MACE-MPA-0 (machine-learned potential) run on MnPt5Ga4 (space group P4/mmm) finished: volume = 15.2 Å³/atom
DD-r²SCANH run on SbNO (space group Cc) finished: calculated smallest direct gap = 4.011 eV